Simulation summary

1. Mn$_{2}$FeCo in Amm2, ε$_{biax}$ = -0.5% in the (001) plane: r²SCAN distance from Co to its farthest first-shell neighbor 2.515 Å, strain along the (001) plane normal 0.379 %
2. HfCoSi in Pnma, +1% biaxial strain in the (010) plane: r²SCAN distance from Co to its farthest first-shell neighbor 2.471 Å, strain along the (010) plane normal -0.854 %
3. MnFeCo$_{2}$Ni in Fmm2, ε$_{biax}$ = -1.2% in the (001) plane: GGA-PBEsol distance from Co to its farthest first-shell neighbor 2.414 Å, strain along the (001) plane normal 0.926 %
4. Zr$_{2}$CoSi$_{2}$ in C2/m, uniaxial strain ∥ [001]: -1.5%: r²SCAN distance from Co to its farthest first-shell neighbor 2.396 Å, average lateral strain 0.379 %
5. Ir3Co4 in Immm: GGA-PBEsol distance from Co to its farthest first-shell neighbor 2.606 Å
6. PtCo$_{5}$Al$_{6}$ in Cmmm, P = 4 GPa: r²SCAN distance from Co to its farthest first-shell neighbor 2.870 Å, ΔV/V -2.054 %
7. CoFe in C2/m, +1.5% biaxial strain in the (001) plane: GGA-PBEsol distance from Co to its farthest first-shell neighbor 2.461 Å, strain along the (001) plane normal -1.183 %
8. CoIn2 in Fddd, at 5 GPa: r²SCAN distance from Co to its farthest first-shell neighbor 2.710 Å, ΔV/V -4.461 %